Calculated properties

formula	space group	case	method	remark	highest-frequency Γ mode without LO–TO splitting [cm⁻¹]
LiNbSe$_3$	R-3, no. 148	-	GGA-PBEsol	without LO-TO splitting	291
Co$_5$Ni$_3$	I-4m2, no. 119	-	EAM (force field)	without LO-TO splitting	318
ZrRuCoAl	F-43m, no. 216	-	MACE-MPA-0 (machine-learned potential)	without LO-TO splitting	296
Sc$_3$Co$_2$Zn	P4/mmm, no. 123	-	GGA-PBEsol	not the ground state; doubtful; without LO-TO splitting	288
Ru3Ag2NiAl2	P4/mmm	-	PET-OMat-S (machine-learned potential)	without LO-TO splitting	337
Fe$_4$CoAl$_2$	R-3m, no. 166	-	MACE-MPA-0 (machine-learned potential)	without LO-TO splitting	314
Ta3PdPt2	P4/mmm	-	HSE06	without LO-TO splitting	191
AgCoCu$_2$Al$_6$	P3m1, no. 156	-	PET-OMat-S (machine-learned potential)	without LO-TO splitting	356
Ti$_3$PbO	Cmcm, no. 63	-	SevenNet-0 (machine-learned potential)	doubtful: it relaxed to a cell whose proportions differ from the given one's by over 8%; without LO-TO splitting	413
ScNi4Zn	F-43m	-	GGA-PBEsol	without LO-TO splitting	395
Rb$_2$KNaCu$_2$P$_2$	Pm, no. 6	-	PET-OMat-S (machine-learned potential)	without LO-TO splitting	338
HfSnSe$_4$	P-3m1, no. 164	biaxial ε$_∥$ = -1%, (0001) plane	optB88-vdW	without LO-TO splitting	250
LiHfIrSn	F-43m, no. 216	-	BLYP	without LO-TO splitting	366
VFe$_2$Pt$_2$	C2/m, no. 12	-	PET-OMat-S (machine-learned potential)	without LO-TO splitting	236
NbPt	P4/nmm, no. 129	-	SevenNet-l3i5 (machine-learned potential)	without LO-TO splitting	208
Li$_4$UO$_5$	I4/m, no. 87	-	MACE-MPA-0 (machine-learned potential)	without LO-TO splitting	699
SnZn2SiSb4	No. 82	-	PET-OMAD-S (machine-learned potential)	without LO-TO splitting	320
TiPt$_2$Al$_5$	I4/mmm, no. 139	-	GGA-PBEsol	without LO-TO splitting	343
FePtNi$_3$	Imm2, no. 44	-	EAM (force field)	without LO-TO splitting	295
HgZn5Te6	P3m1	-	SevenNet-l3i5 (machine-learned potential)	without LO-TO splitting	174
Al$_4$C$_2$SSe	I-4, no. 82	-	SOGGA	without LO-TO splitting	764
lutetium niobate	I4$_1$/amd, no. 141	-	GGA-PBEsol	without LO-TO splitting	908
SrAuAl2Ge	I4mm	-	PET-OMAD-S (machine-learned potential)	without LO-TO splitting	286
HgCdSSe	P3m1, no. 156	-	Stillinger-Weber (force field)	without LO-TO splitting	345